[PBEsol + Kubo-Greenwood] CuAl2 (I4/mcm), randomly placed Re atoms on Cu sites, 2.9 per 100 lattice sites, or 9% of the Cu sites, atoms at rest, averaged over directions: residual resistivity ρ0 = 33.9 micro-ohm cm, residual resistivity per unit defect concentration = 12 μΩ cm per % of sites
[r²SCAN+rVV10] BaZrO₃ (perovskite, 8 f.u.) with N-for-O substitution (×2) and O vacancy (×1), lowest in energy of the configurations tested, no applied stress, space group Pm, referred to pseudocubic axes a ≤ b ≤ c (remark: not checked against measurements; functionals disagree on whether it's polar; includes local shifts around the defects): mean Zr polar displacement along the a axis = 0.000 Å, mean polar displacement Δ_Zr along b = 0.013 Å, average polar displacement of Zr along c = 0.006 Å, point-charge polarization with formal ionic charges = 1.9 μC/cm2
[PBEsol + non-self-consistent spin-orbit coupling on rescaled r²SCAN geometries] rhenium (P6₃/mmc), free-standing (10-11) nanofilm (thickness 1.05 nm), 10 atomic layers, both surfaces Re-terminated and cleaved 0.35 Å above the next layer, T = 300 K, transport along [1-210] (remark: not checked against measurements): Sharvin conductance per width GSh/W at a Fermi-level offset of -0.2 eV = 12.8 G₀/nm, Sharvin conductance per width GSh/W at a Fermi-level offset of -0.1 eV = 12.7 G₀/nm, Sharvin conductance per width GSh/W at a Fermi-level offset of +0.1 eV = 13.3 G₀/nm, Sharvin conductance per width GSh/W at a Fermi-level offset of +0.2 eV = 14.5 G₀/nm
[PBEsol on HSE06 geometries] alpha-quartz silica (P3₂21), Re atom occupying a Si lattice site (Re_Si), charge +1, spin 1, about C2 symmetry, nucleus: Si with 4 O at 1.60 to 1.66 Å, 3.21 Å from the atom with the most spin, mean of 2 alike: ∫(ρ↑ − ρ↓) dV over the atom's Voronoi cell = 0.011 electrons
[HSE06 on r²SCAN geometries] a-In₂O₃, O atom (neighbours In at 2.16 Å (which has 6 O), In at 2.19 Å (6 O), In at 2.19 Å (4 O), In at 2.35 Å (6 O); 2.59 Å from the defect) at interstitial H (charge -1; as H on metal; nearest metals In at 1.9 Å, In at 2.7 Å, In at 2.9 Å, In at 3.1 Å and In at 3.2 Å) (remark: such values missed their lab check; a learned potential made the glass; usually not the lowest form at this charge; the sign means little, as η is near 1): oxygen-17 quadrupolar coupling C_Q = -0.98 MHz, EFG tensor asymmetry = 1
[r²SCAN with half a core hole] amorphous In-Zn-O with In:Zn = 5:1, O atom (of a hydroxyl; neighbours In at 2.12 Å (which has 5 O), In at 2.21 Å (6 O); H at 0.993 Å; 0.99 Å from the defect) at interstitial H (charge +1; as a hydroxyl; nearest metals In at 2.6 Å, In at 2.7 Å, In at 2.8 Å, In at 2.9 Å and In at 3.1 Å), convolved with a 1 eV broadening function, energies calibrated on the observed peak of ZnO (remark: such values missed their lab check; a learned potential made the glass): O K-edge XANES onset energy at σ = 0.25 Mb = 532.63 eV, center of mass of the O K-edge XAS spectrum between 528 and 548 eV = 539.63 eV, O K-edge XANES peak energy (peak 1 of 3) = 534.6 eV, photon energy of O K-edge absorption peak 2 of 3 = 539.9 eV, hν at O K-edge XAS peak 3 of 3 = 544.3 eV
[DFT (PBEsol)] diffusion of the pair of substitutional Si and a vacancy on Al sites along the Σ3 (112)[1-10] symmetric tilt grain boundary in CsCl-type IrAl (remark: not checked against measurements): ΔE_seg (reference: same defect in bulk IrAl, negative = segregation favored) = 0.06 eV
[DFT (PBEsol)] CoSi2 (Fm-3m), randomly placed Cl atoms on Co sites, 5.8 per 100 lattice sites, or 17% of the Co sites (remark: many defects may have changed form on relaxing; not fully relaxed): N(EF) = 0.23 states/(eV atom)